According to rMS-RPBEl, neutral antisite Pt on the Ga sublattice (Pt_Ga) (8-fold site) in Sr₂MgPt₄Ga₃ (space group P4̄m2) (40-atom supercell, elemental reference states) (remark: doubtful: it includes the strain energy of another functional's geometry) has a formation energy E_f of 0.49 eV.
At the r²SCAN+rVV10 level, a 2D form of ScInS₃ (space group P2₁/m) (1L) shows an ionization potential (IP) of 6.80 eV.
According to r2SCAN meta-GGA, a neutral Zn vacancy (next to 1 Se and 3 Te) in HgZn2Se2Te (space group P3m1) (24-atom cell, from the pure elements) has a formation energy E_f of 2.56 eV.
At the r2SCAN meta-GGA level, the (001) surface of TiAl12 (space group Im-3) (11.4 Å film) shows a vacuum work function of 4.22 eV.
At the MVS level, a neutral Sr interstitial in SrCuTeO6 (space group P312) (27-atom cell) shows a mean density of states in a window of roughly ±0.4 eV centred on EF of 0.137 states/eV per atom, a spin polarisation of the electronic states near the Fermi level of 59.86 %, a total magnetization of the cell of 5.001 Bohr magnetons and a largest single-site spin moment (m_max) of 0.925 Bohr magnetons.
At the HSE06 hybrid DFT level, La2YGa6 (space group R-3m) shows a calculated band-gap energy of 0.00 eV.
According to DFT (PBEsol), neutral antisite Ge on the Pd sublattice (Ge_Pd) (4-fold site) in CaPd₂GeSi (space group P4/nmm) (40 atoms/cell) has a mean density of states in a window of roughly ±0.4 eV centred on EF of 0.433 states/eV per atom.
At the r2SCAN meta-GGA level, MgRhCuSn (space group F-43m) shows a cell parameter a of 6.308 Å.
According to DFT (PBEsol), ordered Zr₀.₇₅Ti₀.₂₅CoNiZn (space group I4̄2m) has a mean density of states in a window of roughly ±0.4 eV centred on EF of 0.656 states/eV per atom.
According to OFR2, the (0001) Au₇Ag₂ surface (space group P3̄1m) (14.2 Å thick film) (remark: doubtful) has a vacuum work function of 5.01 eV.
At the HSE12s level, the (100) perovskite ZnGeO₃ surface (space group Pnma) (7.6 Å thick film) shows a calculated min. direct gap of 3.696 eV.
At the r2SCAN meta-GGA level, neutral N at an interstitial site (Nᵢ) in Pd₃Ag (space group Cmmm) (32 atoms/cell) shows a largest displacement of a host atom of 0.183 Å.
At the r2SCAN meta-GGA level, the (100) Ba₂Au surface (space group I4/mcm) (3.9 Å thick film) shows a mean nearest-neighbour distance of 3.117 Å, a film thickness (nucleus to nucleus) of 2.636 Å and a smallest interatomic separation of 3.117 Å.
At the HISS level, a thin film exposing the (001) face of CsHg₂GaSe₄ (thickness: approx. 9 Å, indexing: ordered cell, substitution: Zn for outermost Hg) shows a calculated band-gap energy of 3.05 eV.
According to r2SCAN meta-GGA, the neutral Ni vacancy (V_Ni) (site 2 of 2) in RuNi₃Si₈ (space group Fmmm) (24 atoms/cell) has an average outward relaxation of the first-neighbor shell around the defect of -0.071 Å and a largest displacement of a host atom of 0.123 Å.
According to r2SCAN meta-GGA, a Ni atom occupying a Pd lattice site (Ni_Pd) in Pd₂B (space group Pnnm) (dopant: Ni, 25%) has a cell parameter a of 4.639 Å, a b lattice parameter of 4.986 Å, a unit-cell edge length c of 3.105 Å, an avg. dopant–NN distance (3 neighbors) of 1.972 Å and a volumetric strain based on volume per atom of -5.789 %.
At the rev-vdW-DF2 level, a 2D form of HfSn₂S₆ (space group C2/m) (layer count 2) shows a cleavage energy Ecl of 0.30 J/m².
According to HSE06 hybrid DFT, neutral interstitial Rh (Rhᵢ) in Sr₂LaRh (space group Cm) (36 atoms/cell) has a mean density of states in a window of roughly ±0.4 eV centred on EF of 0.614 states/eV per atom.
At the rVV10 level, ordered Hf₀.₂Zr₀.₈Se₂ (space group C2/m) (remark: doubtful: the gap is so narrow that the bands may be inverted) shows an electron effective mass of 0.48 m_0.
At the HSEsol level, the neutral O vacancy (V_O) in BaLaO (space group P4/nmm) (24 atoms/cell) shows a mean density of states in a window of roughly ±0.4 eV centred on EF of 0.991 states/eV per atom.
At the DFT (PBEsol) level, an Y atom occupying a La lattice site (Y_La) in LaAl₄ (space group Immm) (1/5 substitution) shows a mean density of states in a window of roughly ±0.4 eV centred on EF of 0.495 states/eV per atom.
At the HISS level, CsKNaP (space group P-3m1) shows a calculated widest gap in the density of states around EF of 1.217 eV and a calculated gap between the highest occupied and lowest unoccupied levels of 1.217 eV.
At the r²SCAN+D3(BJ) level, a 2D form of ordered MoS₁.₅Se₀.₅ (space group Pmc2₁) (1L) (remark: doubtful) shows an electron affinity χ of 4.47 eV.
According to r2SCAN meta-GGA, the (110) Cd₂OS surface (space group Cmc2₁) (3.5 Å thick film) has an electron affinity χ of 3.88 eV.
At the r2SCAN meta-GGA level, Si substituting for N (next to 4 In and 2 Sc) in YSc2In3N6 (space group Pmmm) (1 in 24) shows a calculated gap between the highest occupied and lowest unoccupied levels of 0.065 eV.
According to rVV10, a Ge atom occupying an As lattice site (Ge_As) (site 1 of 2) in Ga₅As₃Se₃ (space group Pmm2) (1/12 substitution) has a substitutional energy of 0.94 eV.
At the BEEF-vdW level, a neutral Au-on-Pd antisite (next to 10 Au and 2 Pd) in Pd3Au7 (space group C2/m) (30-atom cell) shows a mean density of states in a window of roughly ±0.4 eV centred on EF of 0.352 states/eV per atom.
According to r2SCAN meta-GGA, VCrCl4I2 (space group C2/m) (remark: not the ground state) has a total magnetic moment per atom of 0.62 μB/atom.
At the r²SCAN+D3(BJ) level, TaMo₂S₃Se₃ (space group Cm) shows a mean density of states in a window of roughly ±0.4 eV centred on EF of 0.337 states/eV per atom.
At the HSE06 hybrid DFT level, the neutral Na vacancy (V_Na) (5-fold site) in Na₂In₂SiS₆ (space group Cc) (44 atoms/cell) shows a calculated widest gap in the density of states around EF of 2.123 eV, a calculated gap between the highest occupied and lowest unoccupied levels of 1.225 eV, a total magnetization of the cell of 1 Bohr magnetons and a largest single-site spin moment (m_max) of 0.378 Bohr magnetons. Measurements on undoped Na2In2SiS6 (monoclinic, Cc) find a band gap of 3.27 eV.
According to TM, a 2D form of CdMn₂Br₆ (space group C2/m) (1L) has a largest single-site spin moment (m_max) of 4.458 Bohr magnetons.
At the TM level, the (11-20) surface of MoCoNi (space group P3m1) (6.5 Å film) (remark: doubtful) shows a vacuum work function of 4.26 eV.